{"formula": "Au4HfSc", "case": "(010)-cut slab, about 9 Å thick ({100} on the underlying tetragonal axes), with Hg for the outermost Au", "xc": "GAM", "density of states within about 0.2 eV of the Fermi level [states/eV per atom]": 0.631}
{"formula": "Cu6Zn(10-11)", "sg": "R-3", "case": "12.7 Å film", "xc": "LDA", "density of states within about 0.2 eV of the Fermi level [states/eV per atom]": 0.303}
{"formula": "GeLa6S2Te3(010)", "sg": "C2/m", "case": "12.9 Å film", "xc": "LDA", "density of states within about 0.2 eV of the Fermi level [states/eV per atom]": 0.526}
{"formula": "Au3BaGe(100)", "sg": "I4mm", "case": "9.5 Å film", "xc": "r2SCAN", "density of states within about 0.2 eV of the Fermi level [states/eV per atom]": 0.461}
{"formula": "CaPd2Zn2", "sg": "I4/mmm", "xc": "r²SCAN+D3(BJ)-ATM", "density of states within about 0.2 eV of the Fermi level [states/eV per atom]": 0.318}
{"formula": "MoRu2", "sg": "P63/mmc", "xc": "LDA", "density of states within about 0.2 eV of the Fermi level [states/eV per atom]": 0.914}
{"formula": "Au4Cu4In", "sg": "I4/m", "case": "(100) surface, 16.1 Å film", "xc": "HSE06", "remark": "doubtful", "density of states within about 0.2 eV of the Fermi level [states/eV per atom]": 0.276}
{"formula": "Ga3Rh2RuSc3(10-10)", "sg": "P-62m", "case": "18.9 Å film", "xc": "r²SCAN+SOC", "density of states within about 0.2 eV of the Fermi level [states/eV per atom]": 0.601}
{"formula": "Lu2Ni2In", "case": "(100) film, about 7 Å thick, with Sc for the outermost Lu", "xc": "PBEsol", "density of states within about 0.2 eV of the Fermi level [states/eV per atom]": 0.728}
{"formula": "CuZnBi", "sg": "Cmcm", "case": "sheet, 1 layer", "xc": "r²SCAN+D3(BJ)", "density of states within about 0.2 eV of the Fermi level [states/eV per atom]": 0.233}
{"formula": "Au3CuMg2(010)", "sg": "Cmmm", "case": "13.4 Å film", "xc": "MS-B86bl", "density of states within about 0.2 eV of the Fermi level [states/eV per atom]": 0.319}
{"formula": "InRh2Ta2(001)", "sg": "I4/mmm", "case": "8.4 Å film", "xc": "LDA", "density of states within about 0.2 eV of the Fermi level [states/eV per atom]": 1.126}
{"formula": "In6Mg5Sr", "case": "(010)-cut slab, about 7 Å thick ({110} on the underlying tetragonal axes), with Ga for the outermost In", "xc": "r2SCAN", "remark": "doubtful", "density of states within about 0.2 eV of the Fermi level [states/eV per atom]": 0.463}
{"formula": "GeLaRh(001)", "sg": "C2/m", "case": "10.4 Å film", "xc": "r²SCAN+SOC", "density of states within about 0.2 eV of the Fermi level [states/eV per atom]": 0.524}
{"formula": "Al4Cu3(11-20)", "sg": "R-3m", "case": "7.0 Å film", "xc": "HSE06", "density of states within about 0.2 eV of the Fermi level [states/eV per atom]": 0.309}
{"formula": "B4Nb3(100)", "sg": "Immm", "case": "6.3 Å film", "xc": "PBEsol", "density of states within about 0.2 eV of the Fermi level [states/eV per atom]": 0.406}
{"formula": "CuLaRuY(110)", "sg": "F-43m", "case": "12.2 Å film", "xc": "WC", "density of states within about 0.2 eV of the Fermi level [states/eV per atom]": 0.660}
{"formula": "Au3CaZn3", "case": "(0001)-cut slab, about 10 Å thick (on the ordered crystal's own axes), with Ba for the outermost Ca", "xc": "HSE03", "density of states within about 0.2 eV of the Fermi level [states/eV per atom]": 0.322}
{"formula": "Bi2PdY", "sg": "P4/nmm", "xc": "r2SCAN", "density of states within about 0.2 eV of the Fermi level [states/eV per atom]": 0.528}
{"formula": "Ca2Mg3Y", "sg": "P4/mmm", "xc": "OFR2", "density of states within about 0.2 eV of the Fermi level [states/eV per atom]": 0.975}
{"formula": "NiPd2Te6", "sg": "P-31m", "xc": "HSE06", "remark": "doubtful", "density of states within about 0.2 eV of the Fermi level [states/eV per atom]": 0.334}
{"formula": "CsCl-type CaPd", "sg": "Pm-3m", "case": "(110) surface, 12.3 Å film", "xc": "r²SCAN+D3(BJ)-ATM", "remark": "doubtful", "density of states within about 0.2 eV of the Fermi level [states/eV per atom]": 0.334}
{"formula": "In2Pd(111)", "sg": "Fm-3m", "case": "11.0 Å film", "xc": "r²SCAN+D3(BJ)", "remark": "doubtful", "density of states within about 0.2 eV of the Fermi level [states/eV per atom]": 0.583}
{"formula": "Al5RhRu4", "sg": "P4/m", "xc": "N12", "density of states within about 0.2 eV of the Fermi level [states/eV per atom]": 0.712}
{"formula": "Mg2PtAl", "sg": "P63/mmc", "case": "(11-20) surface, 10.9 Å film", "xc": "r2SCAN", "density of states within about 0.2 eV of the Fermi level [states/eV per atom]": 0.436}
{"formula": "La2PdRh2(100)", "sg": "P4/mbm", "case": "7.4 Å film", "xc": "r2SCAN", "density of states within about 0.2 eV of the Fermi level [states/eV per atom]": 0.325}
{"formula": "IrRu(11-20)", "sg": "P-6m2", "case": "6.8 Å film", "xc": "r²SCAN+SOC", "density of states within about 0.2 eV of the Fermi level [states/eV per atom]": 1.347}
{"formula": "Ag3TeSe4", "sg": "Pmn21", "case": "(010) surface, 14.5 Å film", "xc": "PBEsol", "density of states within about 0.2 eV of the Fermi level [states/eV per atom]": 0.659}
{"formula": "YAg2GaAl", "sg": "P4/nmm", "case": "(100) surface, 8.3 Å film", "xc": "PBEsol", "density of states within about 0.2 eV of the Fermi level [states/eV per atom]": 0.655}
{"formula": "Sc4AgZn", "sg": "P4/mmm", "case": "(101) surface, 9.4 Å film", "xc": "v2-sregTM", "density of states within about 0.2 eV of the Fermi level [states/eV per atom]": 1.575}
{"formula": "BaPd4Ge4", "sg": "I4/m", "case": "(100) surface, 8.6 Å film", "xc": "PBEsol", "density of states within about 0.2 eV of the Fermi level [states/eV per atom]": 0.338}
{"formula": "MnP-type zirconium monotelluride(110)", "case": "5.0 Å film", "xc": "PBEsol", "density of states within about 0.2 eV of the Fermi level [states/eV per atom]": 1.104}